Computed values

vdW-DF-C09 gives cesium calcium zinc sulfide (Cs2CaZn2S4) (No. 12) a formation energy of -1.6 eV per atom.